Calculated properties

Rb2MgS3 (P-1) (no spin) was studied in r2SCAN+rVV10, where its heat of formation equals -1.28 eV atom⁻¹.

Within r2SCAN+rVV10, Pb1 Sn1 Te2 (P4/mmm) is found to have a heat of formation of -0.38 eV atom⁻¹.

Within r²SCAN, O1 V3 (C2/m) (spin polarization neglected) is found to have a heat of formation of -1.12 eV atom⁻¹.

P1 Th1 (Fm$\bar{3}$m) was studied in r²SCAN, where its heat of formation equals -1.74 eV atom⁻¹. When it is measured, the formation enthalpy is -83.2 kcal/mol, or -1.8 eV/atom (single crystal, 298 K).

GaSnBi2 (I-42d) was studied in r2SCAN+rVV10, where its heat of formation equals 0.17 eV atom⁻¹.

Ba1 N2 Ti1 (Cmce) was studied in r2SCAN+rVV10, where its heat of formation equals -1.56 eV atom⁻¹.

Within r²SCAN, Li3 Nb2 Pd4 V5 (Pmma) is found to have a heat of formation of -0.18 eV atom⁻¹.

B37 N35 (Pm) was studied in r²SCAN, where its heat of formation equals -1.28 eV atom⁻¹.

Within HSE06, O4 Ru1 S1 (Cmcm) is found to have a heat of formation of -1.05 eV atom⁻¹.

Within r²SCAN, B4 Ni4 Zn1 (Immm) is found to have a heat of formation of -0.20 eV atom⁻¹.

Within r²SCAN, La3O (I4/mmm) is found to have a heat of formation of -1.50 eV atom⁻¹.

Ta2SiTe4 (P21/c) was studied in r2SCAN+rVV10, where its heat of formation equals -0.45 eV atom⁻¹.

K1 Sc30 Se45 (C2/m) was studied in r²SCAN, where its heat of formation equals -1.93 eV atom⁻¹.

Within PBEsol, Ni2 P4 Rb1 (I4/mmm) is found to have a heat of formation of -0.44 eV atom⁻¹.

O1 Zr2 (P$\bar{3}$m1) was studied in r²SCAN, where its heat of formation equals -1.91 eV atom⁻¹.

Within r2SCAN+rVV10, HfOS (P213) is found to have a heat of formation of -2.85 eV atom⁻¹.

Os4 Ti5 (P$\bar{3}$m1) was studied in r²SCAN, where its heat of formation equals -0.71 eV atom⁻¹.

Within r2SCANh, Ba14AcBi6In6TaO42 (R-3) is found to have a heat of formation of -2.30 eV atom⁻¹.

Within r2SCANh, Cu3 Te4 V1 (P$\bar{4}$3m) is found to have a heat of formation of -0.35 eV atom⁻¹.

Cd1 S2 (P$\bar{4}$2$_1$m) was studied in r²SCAN, where its heat of formation equals -0.40 eV atom⁻¹.

B1 O3 Yb1 (R$\bar{3}$c) was studied in r²SCAN, where its heat of formation equals -3.12 eV atom⁻¹.

Rb4BaLa2ThO8 (Cmce) was studied in r²SCAN, where its heat of formation equals -2.79 eV atom⁻¹.

Within r²SCAN, O3 Sr2 Zn1 (C2/c) is found to have a heat of formation of -2.53 eV atom⁻¹.

VO(AsO$_4$)·2H$_2$O (Pc) was studied in r2SCAN+D4, where its heat of formation equals -1.50 eV atom⁻¹.